{"formula": "Ta4BC", "sg": "#97", "xc": "PBE", "average DOS within approximately ±0.2 eV of the Fermi level [states/eV per atom]": 0.499}
{"formula": "Mo4SSe5Te2", "sg": "#6", "case": "uniaxially strained by -2.25% along [010]", "xc": "LDA", "effective mass of electrons [m0]": 0.53}